Simulation summary

Rh [Fm-3m], Al substituting for Rh, 1 in 27 by DFT-PBEsol => density of states within about 0.4 eV of the Fermi level 1.322 states/eV per atom
Sn₃Au₃K [Pmmn, #59], (100) face, film thickness 9.3 Å by HSE12s => calculated band gap 0.00 eV
Pd₄CoFe [P4/mmm, #123], (101) face, film thickness 10.5 Å by DFT-PBEsol => net moment 1.08 μB/atom
SrBaGe₃ [Cmcm, #63] by HISS => calculated band gap 0.00 eV
Bi3InO6 [R-3] by hybrid DFT (HSE06) => calculated widest gap near the Fermi level 3.505 eV, calculated gap between filled and empty levels 3.505 eV
Ga₂PdLaSi [Imm2, #44], (100) face, film thickness 12.5 Å by optB88-vdW (remark: doubtful: it includes the strain energy of another functional's geometry) => surface energy 1.19 J/m2
La2PdZnAs2O2 [P-4m2] by vdW-DF => density of states within about 0.4 eV of the Fermi level 0.395 states/eV per atom
AlNi₄ [Imma, #74], (001) face, film thickness 11.9 Å by hybrid DFT (HSE06) (remark: doubtful: the cells may be in different spin or electronic states, so their differences needn't come from the stated change) => density of states within about 0.2 eV of the Fermi level 0.282 states/eV per atom, spin polarisation near the Fermi level 20.98 %, largest spin moment on one atom 0.802 μB